Computed values

r2SCAN with spin-orbit coupling, self-consistent predicts that Nb2FeB2 (space group P4/mbm) has a self-consistent anisotropy constant K in r2SCAN of -0.70 MJ/m³ and a self-consistent anisotropy energy per magnetic atom in r2SCAN of -0.251 meV.
r2SCAN with spin-orbit coupling, self-consistent gives CoZn3 (space group P6_3/mmc, #194) a self-consistent anisotropy constant K in r2SCAN of -0.24 MJ/m³ and a self-consistent anisotropy energy per magnetic atom in r2SCAN of -0.076 meV.
r2SCAN with spin-orbit coupling, self-consistent predicts that NiRh (space group P4/mmm, #123) has a self-consistent anisotropy constant K in r2SCAN of 3.58 MJ/m³ and a self-consistent anisotropy energy per magnetic atom in r2SCAN of 0.278 meV.
r2SCAN with spin-orbit coupling, self-consistent gives η-manganese(II) nitride (space group I4/mmm, #139) a self-consistent anisotropy constant K in r2SCAN of -1.59 MJ/m³ and a self-consistent anisotropy energy per magnetic atom in r2SCAN of -0.175 meV.